Computed values

Q: What does GGA-PBEsol give for bromine replacing iodine (next to 1 Bi, 4 I, 4 O and 4 Y) in a sheet of BiI₂O₂Y (substituted fraction x = 1/8) (remark: doubtful)?
A: The E_vac − E_VBM is 6.16 eV.

Task: estimate the TM result for the (100) surface of In4S3Se3 [C2] (4.9 Å film).
Answer: E_vac − E_VBM 6.04 eV